Simulation summary

crystal, case, theory, remark, result
the gas-phase reaction As(OH)3 → As(OH)2 + OH, -, a collision-limit estimate on PBE0-D3(BJ), not checked against measurements, log10 of an upper bound on the high-pressure rate constant in s⁻¹ at 200 °C -22.5; log10 of an upper bound on the high-pressure rate constant in s⁻¹ at 300 °C -15.4; log10 of an upper bound on the high-pressure rate constant in s⁻¹ at 400 °C -10.4
gas-phase reaction Mg(mmp)2 → Mg(mmp) + mmp, mmp: 1-methoxy-2-methyl-2-propoxo, a collision-limit estimate on ωB97M-V//PBE0-D3(BJ), not checked against measurements, log10 of an upper bound on the high-pressure rate constant in s⁻¹ at 200 °C -33.4; log10 of an upper bound on the high-pressure rate constant in s⁻¹ at 300 °C -23.8; log10 of an upper bound on the high-pressure rate constant in s⁻¹ at 400 °C -17.1
gas-phase reaction [Ca(OEt)2]2 → 2 Ca(OEt)2, -, a collision-limit estimate on ωB97M-V//PBE0-D3(BJ), not checked against measurements, log10 of an upper bound on the high-pressure rate constant in s⁻¹ at 200 °C -5.6; log10 of an upper bound on the high-pressure rate constant in s⁻¹ at 300 °C -0.9; log10 of an upper bound on the high-pressure rate constant in s⁻¹ at 400 °C 2.4
gas-phase reaction MgCp(NHMe) → MgCp + NHMe, -, a collision-limit estimate on ωB97M-V//PBE0-D3(BJ), not checked against measurements, log10 of an upper bound on the high-pressure rate constant in s⁻¹ at 200 °C -17.1; log10 of an upper bound on the high-pressure rate constant in s⁻¹ at 300 °C -11.0; log10 of an upper bound on the high-pressure rate constant in s⁻¹ at 400 °C -6.8
gas-phase reaction [AgBr]2 → 2 AgBr, -, a collision-limit estimate on CCSD(T)//PBE0-D3(BJ), not checked against measurements, log10 of an upper bound on the high-pressure rate constant in s⁻¹ at 200 °C -3.7; log10 of an upper bound on the high-pressure rate constant in s⁻¹ at 300 °C -0.1; log10 of an upper bound on the high-pressure rate constant in s⁻¹ at 400 °C 2.4
gas-phase reaction NbOI3 → NbOI2 + I, -, a collision-limit estimate on r2SCAN-D4//PBE0-D3(BJ), not checked against measurements, log10 of an upper bound on the high-pressure rate constant in s⁻¹ at 200 °C -15.8; log10 of an upper bound on the high-pressure rate constant in s⁻¹ at 300 °C -10.0; log10 of an upper bound on the high-pressure rate constant in s⁻¹ at 400 °C -5.9
gas-phase reaction AlCl3 → AlCl2 + Cl, -, a collision-limit estimate on r2SCAN-D4//PBE0-D3(BJ), not checked against measurements, log10 of an upper bound on the high-pressure rate constant in s⁻¹ at 200 °C -34.9; log10 of an upper bound on the high-pressure rate constant in s⁻¹ at 300 °C -25.8; log10 of an upper bound on the high-pressure rate constant in s⁻¹ at 400 °C -19.5
gas-phase reaction SiMe3(SiH3) → SiMe3 + SiH3, -, a collision-limit estimate on PBE0-D3(BJ), not checked against measurements, log10 of an upper bound on the high-pressure rate constant in s⁻¹ at 200 °C -16.5; log10 of an upper bound on the high-pressure rate constant in s⁻¹ at 300 °C -10.5; log10 of an upper bound on the high-pressure rate constant in s⁻¹ at 400 °C -6.2
gas-phase reaction Hf(SiCl3)(NMe2)3 → Hf(NMe2)3 + SiCl3, -, a collision-limit estimate on ωB97M(2)//PBE0-D3(BJ), not checked against measurements, log10 of an upper bound on the high-pressure rate constant in s⁻¹ at 200 °C -18.6; log10 of an upper bound on the high-pressure rate constant in s⁻¹ at 300 °C -11.8; log10 of an upper bound on the high-pressure rate constant in s⁻¹ at 400 °C -7.1
the gas-phase reaction Cu(acac)(CNMe) → Cu(acac) + CNMe, "CNMe: methyl isocyanide, acac: acetylacetonato", a collision-limit estimate on r2SCAN-D4//PBE0-D3(BJ), not checked against measurements, log10 of an upper bound on the high-pressure rate constant in s⁻¹ at 200 °C -5.8; log10 of an upper bound on the high-pressure rate constant in s⁻¹ at 300 °C -1.7; log10 of an upper bound on the high-pressure rate constant in s⁻¹ at 400 °C 1.2
gas-phase reaction CoCp(vtms)(CO) → CoCp(vtms) + CO, vtms: vinyltrimethylsilane, a collision-limit estimate on r2SCAN-D4//PBE0-D3(BJ), not checked against measurements; the functionals disagree widely, log10 of an upper bound on the high-pressure rate constant in s⁻¹ at 200 °C 0.9; log10 of an upper bound on the high-pressure rate constant in s⁻¹ at 300 °C 4.1; log10 of an upper bound on the high-pressure rate constant in s⁻¹ at 400 °C 6.3
the gas-phase reaction CrI2 → CrI + I, -, a collision-limit estimate on CCSD(T)//PBE0-D3(BJ), not checked against measurements; the program warned about an electronic state, log10 of an upper bound on the high-pressure rate constant in s⁻¹ at 200 °C -10.1; log10 of an upper bound on the high-pressure rate constant in s⁻¹ at 300 °C -5.6; log10 of an upper bound on the high-pressure rate constant in s⁻¹ at 400 °C -2.5
gas-phase reaction CuCl(N2) → CuCl + N2, -, a collision-limit estimate on ωB97M-V//PBE0-D3(BJ), "not checked against measurements; unsure, as CCSD(T) disagrees", log10 of an upper bound on the high-pressure rate constant in s⁻¹ at 200 °C 7.2; log10 of an upper bound on the high-pressure rate constant in s⁻¹ at 300 °C 8.9; log10 of an upper bound on the high-pressure rate constant in s⁻¹ at 400 °C 10.1
gas-phase reaction MoF5(NHtBu) → MoF5 + NHtBu, -, a collision-limit estimate on ωB97M-V//PBE0-D3(BJ), "not checked against measurements; unsure, as CCSD(T) disagrees", log10 of an upper bound on the high-pressure rate constant in s⁻¹ at 200 °C -0.5; log10 of an upper bound on the high-pressure rate constant in s⁻¹ at 300 °C 3.2; log10 of an upper bound on the high-pressure rate constant in s⁻¹ at 400 °C 5.8
gas-phase reaction AlCl3(PMe3) → AlCl3 + PMe3, -, a collision-limit estimate on PBE0-D3(BJ), not checked against measurements, log10 of an upper bound on the high-pressure rate constant in s⁻¹ at 200 °C 0.1; log10 of an upper bound on the high-pressure rate constant in s⁻¹ at 300 °C 3.3; log10 of an upper bound on the high-pressure rate constant in s⁻¹ at 400 °C 5.6
gas-phase reaction YCp3(CO) → YCp3 + CO, -, a collision-limit estimate on ωB97M(2)//PBE0-D3(BJ), not checked against measurements; at the collision or kT/h limit, log10 of an upper bound on the high-pressure rate constant in s⁻¹ at 300 °C 13.1; log10 of an upper bound on the high-pressure rate constant in s⁻¹ at 400 °C 13.1
gas-phase reaction V(CF3)Cl3 → VCl3 + CF3, -, a collision-limit estimate on ωB97M(2)//PBE0-D3(BJ), not checked against measurements, log10 of an upper bound on the high-pressure rate constant in s⁻¹ at 200 °C -0.1; log10 of an upper bound on the high-pressure rate constant in s⁻¹ at 300 °C 3.3; log10 of an upper bound on the high-pressure rate constant in s⁻¹ at 400 °C 5.6
gas-phase reaction Zr(NMe2)(OiPr)3 → Zr(OiPr)3 + NMe2, -, a collision-limit estimate on ωB97M(2)//PBE0-D3(BJ), not checked against measurements, log10 of an upper bound on the high-pressure rate constant in s⁻¹ at 200 °C -18.7; log10 of an upper bound on the high-pressure rate constant in s⁻¹ at 300 °C -11.8; log10 of an upper bound on the high-pressure rate constant in s⁻¹ at 400 °C -7.0
gas-phase reaction AlCl3(py) → AlCl3 + pyridine, py: pyridine, a collision-limit estimate on ωB97M(2)//PBE0-D3(BJ), not checked against measurements, log10 of an upper bound on the high-pressure rate constant in s⁻¹ at 200 °C -0.9; log10 of an upper bound on the high-pressure rate constant in s⁻¹ at 300 °C 2.4; log10 of an upper bound on the high-pressure rate constant in s⁻¹ at 400 °C 4.8
gas-phase reaction ZrEtCl3 → ZrEtCl2 + Cl, -, a collision-limit estimate on r2SCAN-D4//PBE0-D3(BJ), not checked against measurements, log10 of an upper bound on the high-pressure rate constant in s⁻¹ at 200 °C -37.7; log10 of an upper bound on the high-pressure rate constant in s⁻¹ at 300 °C -28.2; log10 of an upper bound on the high-pressure rate constant in s⁻¹ at 400 °C -21.6
the gas-phase reaction [AlCl2(SMe)]2 → 2 AlCl2(SMe), -, a collision-limit estimate on r2SCAN-D4//PBE0-D3(BJ), not checked against measurements, log10 of an upper bound on the high-pressure rate constant in s⁻¹ at 200 °C -2.8; log10 of an upper bound on the high-pressure rate constant in s⁻¹ at 300 °C 1.1; log10 of an upper bound on the high-pressure rate constant in s⁻¹ at 400 °C 3.8
the gas-phase reaction Hf(NMe2)(OH)3 → Hf(NMe2)(OH)2 + OH, -, a collision-limit estimate on ωB97M(2)//PBE0-D3(BJ), not checked against measurements, log10 of an upper bound on the high-pressure rate constant in s⁻¹ at 200 °C -42.3; log10 of an upper bound on the high-pressure rate constant in s⁻¹ at 300 °C -32.1; log10 of an upper bound on the high-pressure rate constant in s⁻¹ at 400 °C -24.8
gas-phase reaction GeMe3(NHtBu) → GeMe3 + NHtBu, -, a collision-limit estimate on ωB97M(2)//PBE0-D3(BJ), not checked against measurements, log10 of an upper bound on the high-pressure rate constant in s⁻¹ at 200 °C -18.9; log10 of an upper bound on the high-pressure rate constant in s⁻¹ at 300 °C -12.1; log10 of an upper bound on the high-pressure rate constant in s⁻¹ at 400 °C -7.4
gas-phase reaction NbCl5(PMe3) → NbCl5 + PMe3, -, a collision-limit estimate on CCSD(T)//PBE0-D3(BJ), not checked against measurements, log10 of an upper bound on the high-pressure rate constant in s⁻¹ at 200 °C 3.8; log10 of an upper bound on the high-pressure rate constant in s⁻¹ at 300 °C 6.3; log10 of an upper bound on the high-pressure rate constant in s⁻¹ at 400 °C 8.0
gas-phase reaction BiCl2(OiPr) → BiCl2 + OiPr, -, a collision-limit estimate on ωB97M(2)//PBE0-D3(BJ), not checked against measurements, log10 of an upper bound on the high-pressure rate constant in s⁻¹ at 200 °C -10.5; log10 of an upper bound on the high-pressure rate constant in s⁻¹ at 300 °C -5.2; log10 of an upper bound on the high-pressure rate constant in s⁻¹ at 400 °C -1.5
gas-phase reaction Ru(CO)4(thf) → Ru(CO)3(thf) + CO, thf: tetrahydrofuran, a collision-limit estimate on ωB97M-V//PBE0-D3(BJ), not checked against measurements, log10 of an upper bound on the high-pressure rate constant in s⁻¹ at 200 °C 6.7; log10 of an upper bound on the high-pressure rate constant in s⁻¹ at 300 °C 8.6; log10 of an upper bound on the high-pressure rate constant in s⁻¹ at 400 °C 10.0
the gas-phase reaction AgCl(PEt3) → AgCl + PEt3, -, a collision-limit estimate on PBE0-D3(BJ), not checked against measurements, log10 of an upper bound on the high-pressure rate constant in s⁻¹ at 200 °C -3.7; log10 of an upper bound on the high-pressure rate constant in s⁻¹ at 300 °C 0.2; log10 of an upper bound on the high-pressure rate constant in s⁻¹ at 400 °C 2.8
gas-phase reaction GaBr2 → GaBr + Br, -, a collision-limit estimate on ωB97M(2)//PBE0-D3(BJ), not checked against measurements, log10 of an upper bound on the high-pressure rate constant in s⁻¹ at 200 °C -0.9; log10 of an upper bound on the high-pressure rate constant in s⁻¹ at 300 °C 1.9; log10 of an upper bound on the high-pressure rate constant in s⁻¹ at 400 °C 3.8
gas-phase reaction Hf(NH2)2(NMe2)2 → Hf(NH2)2(NMe2) + NMe2, -, a collision-limit estimate on CCSD(T)//PBE0-D3(BJ), not checked against measurements, log10 of an upper bound on the high-pressure rate constant in s⁻¹ at 200 °C -23.9; log10 of an upper bound on the high-pressure rate constant in s⁻¹ at 300 °C -16.4; log10 of an upper bound on the high-pressure rate constant in s⁻¹ at 400 °C -11.1
gas-phase reaction GeMe3(SH) → GeMe3 + SH, -, a collision-limit estimate on PBE0-D3(BJ), not checked against measurements, log10 of an upper bound on the high-pressure rate constant in s⁻¹ at 200 °C -20.7; log10 of an upper bound on the high-pressure rate constant in s⁻¹ at 300 °C -14.1; log10 of an upper bound on the high-pressure rate constant in s⁻¹ at 400 °C -9.4
the gas-phase reaction [ZnH(NEt2)]2 → 2 ZnH(NEt2), -, a collision-limit estimate on ωB97M(2)//PBE0-D3(BJ), not checked against measurements, log10 of an upper bound on the high-pressure rate constant in s⁻¹ at 200 °C 4.5; log10 of an upper bound on the high-pressure rate constant in s⁻¹ at 300 °C 7.0; log10 of an upper bound on the high-pressure rate constant in s⁻¹ at 400 °C 8.7
gas-phase reaction Zn(vinyl)2 → Zn(vinyl) + vinyl, -, a collision-limit estimate on r2SCAN-D4//PBE0-D3(BJ), not checked against measurements, log10 of an upper bound on the high-pressure rate constant in s⁻¹ at 200 °C -16.2; log10 of an upper bound on the high-pressure rate constant in s⁻¹ at 300 °C -10.1; log10 of an upper bound on the high-pressure rate constant in s⁻¹ at 400 °C -5.8